Q: What does r²SCAN give for P at an interstitial site (P_i) in sinoite (disilicon dinitride oxide) (in the lowest-energy configuration along its migration path) (remark: not checked against measurements)?
A: The Ω_rel for q = +1 with EF at the valence-band maximum is 5.8 Å3 and the Ω_rel for q = +1 with EF at the conduction-band minimum is 16.4 Å3.

Q: What does r²SCAN give for β-Ga2O3 (C2/m) with substitutional Ta_Ga at a concentration of 1.6×10²¹ cm⁻³ (4.17% of Ga sites) (charge-neutral periodic doping, site bonded to 6 oxygen atoms, cell fixed to the undoped r2SCAN lattice, dopant site symmetry m, no spin-orbit interaction) (remark: the same calculation in HSE06 missed its lab check)?
A: The calculated electron-induced band gap change in the pristine host (jellium model, equal carrier density) is -0.020 eV, the upward shift of the absorption onset energy (pristine host, same electron density, uniform neutralising background) is 1.356 eV, the optical mass of the pristine host at the same free-electron density with compensating jellium is 0.483 mₑ and the unscreened plasma energy ħω_p of the undoped host at the same electron density in jellium is 2.13 eV.

Q: What does HSE give for a Pt atom occupying a Li lattice site (PtLi) in ferroelectric lithium tantalate [R3c] (remark: spin-orbit coupling matters here, and is left out; less sure for a partly filled d or f shell; a charge may not be stable; the carriers may be the host's own; the host's gap is unsure)?
A: The E(4+/5+) - E_VBM is 0.38 eV and the E_CBM - E(4+/5+) is 5.05 eV.

Task: estimate the HSE result for a Ga vacancy near the Si3N4/Al0.25Ga0.75N interface, polar faces (5.8 Å from interface 1 toward the Al0.25Ga0.75N bulk, metal-polar (0001) Al0.25Ga0.75N/Si3N4 boundary, bonds to 4 N) (remark: one site in one model; the defect moves or rebonds away from this site; this method missed its lab check; includes rebonding).
Answer: mass-weighted atomic displacement on charge capture or emission, ΔQ (+3/0) 11.2 amu^½ Å

Q: What does r2SCAN+rVV10 give for the band of the in-plane vibration of H bonded to three Rh (the lower in wavenumber of 2 such; one mode per cell) at the reacting site before the step Br* + H* → HBr (earlier: HBr dissociates at a bond to H) on bare Rh(111) (1.0 nm² cell) (remark: such values missed their lab check in r2SCAN+rVV10)?
A: The harmonic vibrational wavenumber ν̃ is 752 1/cm and the harmonic wavenumber after deuteration (H → D) is 532 1/cm.

Task: estimate the HSE06 (relaxed in HSE06) + transition-state theory with r2SCAN prefactors result for oxygen vacancy (V_O) in amorphous indium gallium oxide with In:Ga = 3:1 (N = 180 atoms, sample 6) (remark: a learned potential made the glass; not checked against measurements; corrected for the glass's own relaxation).
Answer: trap-limited defect diffusivity at 200 °C as log10(D in cm²/s), EF at the CBM, trapping in charge state 0 -14.0

Task: estimate the PBEsol on rescaled r2SCAN geometries result for diffusion of interstitial B in Ru2Al3 [I4/mmm] (remark: not checked against measurements).
Answer: activation barrier for 3D migration neglecting zero-point vibrational energy 2.17 eV and 3D diffusion barrier with r2SCAN zero-point correction 2.14 eV

Q: What does HSE give for B on Si's site with added H near the interface of nitrided SiO2 on 4H-SiC(11-20) (1.9 Å into the 4H-SiC from interface 1) (remark: one site in one model)?
A: The net spin magnetic moment in charge state +1 is 1 μB and the Hirshfeld spin population of the most spin-polarized atom, C, charge state +1 is 0.51 μB.

Task: estimate the r2SCAN with semicore states result for an O atom (bonded to 1 Ga and 3 Zn at 1.90 to 2.25 Å) in amorphous In-Ga-Zn oxide (In:Ga:Zn = 1:1:4) (defect-free, quenched sample 5) (remark: such values missed their lab check; a learned potential made the glass; the sign means little, as η is near 1).
Answer: electric quadrupole coupling constant C_Q of the O-17 nucleus -2.92 MHz

Q: What does HSE06-D3//r2SCAN+rVV10 give for HNMe2 adsorbed on fluorinated α-Al2O3(1-102), with 8.2 terminal F and 8.2 bridging F per nm² (coverage 0.82 per nm², intact) (remark: not checked against measurements; the surface is metastable, as it has a lower form; a bond of the surface opens)?
A: The electronic adsorption energy ΔE_ads, exothermic negative is -2.21 eV.

Q: What does CCSD(T)//ωB97X-D3(BJ) give for the dissociative (e,2e) ionization of gas-phase SnF4(C2H4) to C2H4⁺ and neutral SnF4 (remark: not checked against measurements)?
A: The 0 K thermochemical threshold energy is 10.77 eV.

Q: What does ωB97M-V/SMD//B3LYP-D4 give for the scission by aqueous HF2⁻ of the Ti–N bond in a TiF3-NHTi(OH)3 cluster modeling the oxidized surface of titanium nitride (plus 3 explicit H2O, etchant conc. 1 M, route beginning with attachment of the incoming group to the metal) (remark: this method missed its lab check; the metal has fewer neighbors than in many solids, so may react far more easily than its film; the metal may hold too few waters; ωB97M-V's barriers on metals are below measured ones; forms with a further bridge, which can be much lower, were left out)?
A: The gas-phase electronic contribution to the activation free energy at 25 °C is 31.1 kJ mol⁻¹, the ΔΔG‡_solv (continuum model, 25 °C) is 22.5 kJ mol⁻¹, the ZPE part of the Gibbs barrier (25 °C) is -5.3 kJ mol⁻¹, the thermal enthalpy term ΔH‡_therm of the Gibbs energy of activation at 25 °C is -1.2 kJ mol⁻¹ and the -TΔS term in the Gibbs free energy barrier at 25 °C is 2.2 kJ mol⁻¹.

Q: What does r²SCAN give for an In atom (neighbours O at 2.06, 2.08, 2.14, 2.22 and 2.34 Å; nearest metal Ga at 3.03 Å; 4.93 Å from the defect) at an O vacancy holding one H (charge 0; as H on metal; the missing O was bonded to 2 In and 1 Zn; nearest metals In at 1.9 Å, In at 2.1 Å, Zn at 2.1 Å, Ga at 3.3 Å and Zn at 3.4 Å) in amorphous phase of InGaZnO4 (3 K/ps quench) (remark: not checked against measurements; a learned potential made the glass; it may ionize in a larger cell; this method's Ga and In couplings were 30 to 70% too small in two measured radicals; the isotropic part lacks core polarization; this form is never the stable one in HSE06)?
A: The ¹¹⁵In Fermi contact hyperfine coupling is 177 MHz, the principal ¹¹⁵In hyperfine coupling constant of least magnitude is 176 MHz, the ¹¹⁵In HFCC (intermediate-magnitude principal component) is 176 MHz and the ¹¹⁵In hyperfine interaction along the principal axis of strongest coupling is 180 MHz.

Task: estimate the r²SCAN result for a Re atom occupying a Zn lattice site (ReZn) in ZnO (zinc oxide) (spin magnetic moments of 1 and 2 μB in charge states +4 and +3, respectively) (remark: an unsure charge correction; one charge would lose its carrier to a band).
Answer: mass-weighted structural difference ΔQ = (Σ mi ΔR_i²)^½ between charge states +4 and +3 2.92 amu^½ Å and largest atomic displacement between the +4 and +3 charge states 0.22 angstrom

Q: What does r2SCAN molecular dynamics give for the recoil ejection of H from the surface of (111)-oriented copper with 1.5 × 10¹⁴ hydrogen atoms/cm² added to its bare surface (PKA: outermost H with 3 H–Cu bonds to the surface, E_PKA = 2.719 eV, direction: outward normal, cell: 0.66 nm², temperature: 0 K, one trajectory)?
A: The outward z-displacement of H at time 2.43 fs is 0.54 angstrom, the outward z-displacement of H at time 5.37 fs is 1.06 angstrom, the outward z-displacement of H at time 9.68 fs is 1.58 angstrom and the outward z-displacement of H at time 15.17 fs is 2.01 angstrom.

Task: estimate the RPBE on rescaled r2SCAN geometries result for Br at an interstitial site (Br_i) in Ta (tantalum) [Im-3m] (at 1 bar Br2, assuming no compound formation) (remark: not checked against measurements).
Answer: log10 of the bromine solubility (atoms per host atom) at 100 °C -62.6, log10 of the bromine solubility (atoms per host atom) at 400 °C -36.8 and log10 of the bromine solubility (atoms per host atom) at 800 °C -24.8

Q: What does PBE0-D3(BJ) on r2SCAN+rVV10 geometries give for the reaction Zr-O + NH3 → Zr-NH2 + H-O of one molecule with one Zr-O bond in amorphous-phase ZrSiO4 (at one 1.99 Å bond picked as typical, with the attacked Zr bonded to 6 O, and the leaving O to 3 Zr at angles of 107° and 119° to the bond) (remark: a learned potential made the glass)?
A: The calculated band gap at Γ of the host cell before the molecule is added is 6.26 eV and the calculated Eg (supercell, Γ, pre-reaction complex) is 5.86 eV.

Task: estimate the HSE06 on r2SCAN geometries result for an O atom (bonded to 4 In; 3.15 Å from the defect) at an O vacancy (charge +2; the missing O was bonded to 4 In; nearest metals In at 2.1 Å, In at 2.3 Å, In at 2.6 Å, In at 2.7 Å and In at 3.3 Å) in amorphous In2O3 (remark: such values missed their lab check; a learned potential made the glass).
Answer: electric quadrupole coupling constant C_Q of the O-17 nucleus 2.24 MHz

Q: What does r²SCAN give for an O atom (bonded to 3 Ga; 3.83 Å from the defect) at interstitial H (charge +1; as a hydroxyl; nearest metals Ga at 2.4 Å, Zn at 2.6 Å, Ga at 2.6 Å, Zn at 3.1 Å and Ga at 3.1 Å) in amorphous Ga-Zn oxide (Ga:Zn = 5:1) (remark: not checked against measurements; a learned potential made the glass; includes a lasting rearrangement of the glass; without the cell's charged background, about 0.2 eV higher per unit of positive charge; with the core hole its sign may differ)?
A: The initial-state O 1s core-level shift (CLS) from the mean O binding energy in the defect-free film is 0.13 eV and the initial-state oxygen 1s core-electron binding energy minus that of the same atom without the defect is 0.12 eV.

Task: estimate the PBEsol on rescaled r2SCAN geometries result for a pair of substitutional tantalum (replacing ruthenium) and interstitial oxygen atoms in Ru (ruthenium) [P6_3/mmc] (96 atoms in the defect-free supercell) (remark: not checked against measurements).
Answer: binding energy of the lowest-energy configuration found (positive = attractive) 0.572 eV

Task: estimate the r²SCAN result for a Ga atom (bonded to 5 O; 3.36 Å from the defect) (the higher in shift of 2 such) at an O vacancy holding one H (charge -1; as H on metal; the missing O was bonded to 2 In and 2 Ga; nearest metals In at 1.8 Å, Ga at 2.0 Å, In at 2.1 Å, Ga at 2.5 Å and Ga at 3.7 Å) in amorphous In-Ga oxide (In:Ga = 1:2) (remark: not checked against measurements; a learned potential made the glass; metals trap two of the electrons, and in HSE06 such forms are almost never as stable as charge +1; without the cell's charged background, about 0.2 eV higher per unit of positive charge; with the core hole its sign may differ).
Answer: initial-state Ga 1s core-level shift (CLS) from the mean Ga binding energy in the defect-free film -0.31 eV and initial-state gallium 1s core-electron binding energy minus that of the same atom without the defect 0.07 eV

Q: What does r²SCAN give for an In atom (bonded to 7 O; 3.68 Å from the defect) at an O vacancy holding two H (charge 0; as two H on metals; the missing O was bonded to 1 In and 2 Ga; nearest metals Ga at 1.9 Å, Ga at 2.0 Å, In at 2.5 Å, In at 3.1 Å and In at 3.3 Å) in amorphous indium-gallium oxide (2:1 In:Ga) (remark: such values missed their lab check, which had only other elements; a learned potential made the glass)?
A: The ¹¹⁵In NQCC (C_Q) is 165 MHz and the quadrupole asymmetry parameter η is 0.76.

Task: estimate the rev-vdW-DF2 result for an ordered monolayer of the phosphonic acid C6H7O3P (R-PO(OH)2 → RPO3H* + H*, R = phenyl, H* on a surface anion) on bare β-Ga2O3(010) (4.37 molecules per nm², 3 per cell) (remark: this kind of calculation missed its lab check; such changes were mostly too negative; protons moved, so the layer isn't quite the equation's product).
Answer: WF shift vs. uncoated substrate (flat-band vacuum-level step) -1.35 eV

Task: estimate the r²SCAN result for an In atom (neighbours O at 2.18, 2.19, 2.19, 2.22, 2.23 and 2.23 Å; nearest metal Ga at 3.12 Å; 3.92 Å from the defect) at an O vacancy with one H 3.8 Å away (charge 0; as H on metal; the missing O was bonded to 1 In and 2 Ga; the metals nearest to the vacant site are In at 1.5 Å, Ga at 1.8 Å, Zn at 2.3 Å, Ga at 2.8 Å and Zn at 3.7 Å) in amorphous In-Ga-Zn oxide (In:Ga:Zn = 1:2:1) (remark: not checked against measurements; a learned potential made the glass; this method's Ga and In couplings were 30 to 70% too small in two measured radicals; the isotropic part lacks core polarization; this form is never the stable one in HSE06).
Answer: ¹¹⁵In Fermi contact hyperfine coupling -30.5 MHz, principal ¹¹⁵In hyperfine coupling constant of least magnitude -30.2 MHz, ¹¹⁵In HFCC (intermediate-magnitude principal component) -30.5 MHz and ¹¹⁵In hyperfine interaction along the principal axis of strongest coupling -31.0 MHz